When AgLaOS(001)/MoSe<sub>2</sub>(0001), coincidence cell 2 is calculated with r2SCAN+rVV10 with HSE06 band edges, the hole barrier from the film into the substrate is 0.515 eV and the electron barrier from the substrate into the film is 1.51 eV.